Simulation summary

- BiHf2KO6 (Amm2), at p = 5 GPa: PBEsol lattice parameter a 8.156 Å, unit-cell edge length b 5.697 Å, c lattice constant 5.808 Å, crystallographic density Dx 8.628 g/cm^3, average distance from each atom to its closest neighbor 2.113 Å, minimum first-shell distance around Hf 1.996 Å
- HfTiGe2 (Pmma), -2.4% uniaxial strain along [001]: PBEsol lattice parameter a 7.622 Å, unit-cell edge length b 3.801 Å, c lattice constant 4.613 Å, crystallographic density Dx 9.236 g/cm^3, average distance from each atom to its closest neighbor 2.692 Å, minimum first-shell distance around Ti 2.692 Å